Computed values

## BaCaAg2As2 [P-3m1]
HSE06 results
high-frequency relative permittivity: 12.0
index of refraction (n): 3.47
birefringence δ: 0.515
below-bandgap Fresnel reflectance: 0.305
αel: 27.5 Å³ per formula unit

## CoNb2O6 [Pbcn]
HSE06 results
high-frequency relative permittivity: 4.93
index of refraction (n): 2.22
birefringence δ: 0.117
below-bandgap Fresnel reflectance: 0.144
αel: 13.9 Å³ per formula unit

## MgCd3Te4 [I-42m]
r2SCAN and r2SCAN+rVV10 results
high-frequency relative permittivity: 6.67
vibrational part of the static dielectric constant: 2.79
index of refraction (n): 2.58
birefringence δ: 0.003
below-bandgap Fresnel reflectance: 0.195
αel: 42.8 Å³ per formula unit

## potassium metaniobate [P4mm]
r2SCAN results
remark: has imaginary modes
high-frequency relative permittivity: 5.07
index of refraction (n): 2.25
birefringence δ: 0.220
below-bandgap Fresnel reflectance: 0.148
αel: 8.92 Å³ per formula unit
ωLO,max: 839 1/cm
lab value: KNbO3 (Amm2): electronic permittivity = 4.5 (single crystal, at 1060 nm, square of refractive index at 1.06 um), refractive index = 2.2912 (single crystal, at 600 nm); KNbO3 (orthorhombic, Amm2): size of the birefringence = 0.1789 (single crystal, at 532 nm)

## BaLaScO4 [I4mm]
r2SCAN results
remark: has imaginary modes
high-frequency relative permittivity: 4.46
index of refraction (n): 2.11
birefringence δ: 0.057
below-bandgap Fresnel reflectance: 0.128
αel: 13.7 Å³ per formula unit
ωLO,max: 670 1/cm

## zinc(II) sulfate [Cmcm]
r2SCAN results
high-frequency relative permittivity: 2.90
vibrational part of the static dielectric constant: 6.99
index of refraction (n): 1.70
birefringence δ: 0.028
below-bandgap Fresnel reflectance: 0.068
αel: 6.17 Å³ per formula unit
lab value: ZnSO4 (zinkosite, Pnma): refractive index = 1.669 (at 589 nm)

## CsTiBr3 [C2/m]
r2SCAN+U+rVV10 and HSE06 results
high-frequency relative permittivity: 3.33
vibrational part of the static dielectric constant: 3.29
index of refraction (n): 1.82
birefringence δ: 0.149
below-bandgap Fresnel reflectance: 0.085
αel: 16.8 Å³ per formula unit

## C2H14Mn2N2O10P2 [P1]
HSE06 results
high-frequency relative permittivity: 2.59
index of refraction (n): 1.61
birefringence δ: 0.040
below-bandgap Fresnel reflectance: 0.055
αel: 22.4 Å³ per formula unit

## InP4N7 [Pmn21]
HSE06 results
high-frequency relative permittivity: 4.72
index of refraction (n): 2.17
birefringence δ: 0.049
below-bandgap Fresnel reflectance: 0.137
αel: 18.8 Å³ per formula unit

## LiCaPO4 [P31c]
r2SCAN results
high-frequency relative permittivity: 2.67
index of refraction (n): 1.63
birefringence δ: 0.005
below-bandgap Fresnel reflectance: 0.058
αel: 6.90 Å³ per formula unit
ωLO,max: 1143 1/cm

## sodium iron arsenide [P4/nmm]
r2SCAN and PBEsol+U results
high-frequency relative permittivity: 23.0
vibrational part of the static dielectric constant: 3.24
index of refraction (n): 4.80
birefringence δ: 2.646
below-bandgap Fresnel reflectance: 0.429
αel: 11.9 Å³ per formula unit

## RbGdW2O8 [C2/c]
HSE06 results
high-frequency relative permittivity: 3.91
index of refraction (n): 1.98
birefringence δ: 0.052
below-bandgap Fresnel reflectance: 0.108
αel: 19.2 Å³ per formula unit

## LiTaO2 [P63/mmc]
HSE06 results
high-frequency relative permittivity: 7.18
index of refraction (n): 2.68
birefringence δ: 1.138
below-bandgap Fresnel reflectance: 0.208
αel: 6.10 Å³ per formula unit

## Cr2Ti4O11 [P-1]
HSE06 results
high-frequency relative permittivity: 5.68
index of refraction (n): 2.38
birefringence δ: 0.166
below-bandgap Fresnel reflectance: 0.167
αel: 25.5 Å³ per formula unit

## La3InS6 [Cmc21]
HSE06 results
high-frequency relative permittivity: 5.52
index of refraction (n): 2.35
birefringence δ: 0.074
below-bandgap Fresnel reflectance: 0.162
αel: 38.3 Å³ per formula unit

## La3Si2O7Cl3 [P21]
HSE06 results
high-frequency relative permittivity: 3.45
index of refraction (n): 1.86
birefringence δ: 0.030
below-bandgap Fresnel reflectance: 0.090
αel: 26.3 Å³ per formula unit

## SrRhTeO6 [P-31c]
HSE06 results
high-frequency relative permittivity: 4.10
index of refraction (n): 2.03
birefringence δ: 0.414
below-bandgap Fresnel reflectance: 0.115
αel: 15.4 Å³ per formula unit

## Ba2(CN2)F2 [P-3m1]
r2SCAN results
high-frequency relative permittivity: 2.65
vibrational part of the static dielectric constant: 5.15
index of refraction (n): 1.63
birefringence δ: 0.173
below-bandgap Fresnel reflectance: 0.057
αel: 12.0 Å³ per formula unit

## O'3-sodium nickel dioxide
HSE06 results
high-frequency relative permittivity: 5.02
index of refraction (n): 2.24
birefringence δ: 0.837
below-bandgap Fresnel reflectance: 0.147
αel: 5.38 Å³ per formula unit

## KNa2BO3 [Pmmn]
HSE06 results
high-frequency relative permittivity: 2.33
index of refraction (n): 1.53
birefringence δ: 0.061
below-bandgap Fresnel reflectance: 0.043
αel: 6.78 Å³ per formula unit

## BaLa2S4 [Pnma]
HSE06 results
high-frequency relative permittivity: 5.41
index of refraction (n): 2.33
birefringence δ: 0.016
below-bandgap Fresnel reflectance: 0.159
αel: 27.6 Å³ per formula unit

## Ba2GeAs2 [P21/c]
r2SCAN and r2SCAN+rVV10 results
high-frequency relative permittivity: 10.2
vibrational part of the static dielectric constant: 6.66
index of refraction (n): 3.19
birefringence δ: 0.270
below-bandgap Fresnel reflectance: 0.273
αel: 28.0 Å³ per formula unit

## Na10Be4Si4O17 [P-43m]
HSE06 results
high-frequency relative permittivity: 2.40
index of refraction (n): 1.55
birefringence δ: 0.000
below-bandgap Fresnel reflectance: 0.047
αel: 29.1 Å³ per formula unit

## Cr2Te4O11 [P21/c]
r2SCAN+U and HSE06 results
remark: has imaginary modes
high-frequency relative permittivity: 4.10
index of refraction (n): 2.03
birefringence δ: 0.088
below-bandgap Fresnel reflectance: 0.115
αel: 31.3 Å³ per formula unit
ωLO,max: 846 1/cm

## Ba2TiO4 [P21/c]
HSE06 results
high-frequency relative permittivity: 3.46
index of refraction (n): 1.86
birefringence δ: 0.046
below-bandgap Fresnel reflectance: 0.091
αel: 13.4 Å³ per formula unit
lab value: refractive index = 1.891 (at 589 nm, least principal value)

## TaMo2O6 [P42nm]
HSE06 results
high-frequency relative permittivity: 7.76
index of refraction (n): 2.79
birefringence δ: 0.105
below-bandgap Fresnel reflectance: 0.222
αel: 17.6 Å³ per formula unit

## AgInSnSe4 [I-4]
r2SCAN and r2SCAN+rVV10 results
high-frequency relative permittivity: 7.87
vibrational part of the static dielectric constant: 3.06
index of refraction (n): 2.80
birefringence δ: 0.017
below-bandgap Fresnel reflectance: 0.225
αel: 32.3 Å³ per formula unit

## Zr2Se3S3 [Pm]
r2SCAN and r2SCAN+rVV10 results
high-frequency relative permittivity: 7.91
vibrational part of the static dielectric constant: 3.00
index of refraction (n): 2.81
birefringence δ: 0.741
below-bandgap Fresnel reflectance: 0.226
αel: 30.5 Å³ per formula unit

## Y2IrO6 [P21/c]
HSE06 results
high-frequency relative permittivity: 5.13
index of refraction (n): 2.26
birefringence δ: 0.068
below-bandgap Fresnel reflectance: 0.150
αel: 16.2 Å³ per formula unit

## LaAlTeO6 [P-31c]
r2SCAN results
high-frequency relative permittivity: 3.53
vibrational part of the static dielectric constant: 10.1
index of refraction (n): 1.88
birefringence δ: 0.018
below-bandgap Fresnel reflectance: 0.093
αel: 12.7 Å³ per formula unit

## Sr2ScAlS5 [Cmc21]
HSE06 results
high-frequency relative permittivity: 4.91
index of refraction (n): 2.22
birefringence δ: 0.079
below-bandgap Fresnel reflectance: 0.143
αel: 27.8 Å³ per formula unit

## Ca3Se2S [P-3m1]
r2SCAN and r2SCAN+rVV10 results
high-frequency relative permittivity: 4.96
vibrational part of the static dielectric constant: 5.78
index of refraction (n): 2.23
birefringence δ: 0.005
below-bandgap Fresnel reflectance: 0.145
αel: 20.2 Å³ per formula unit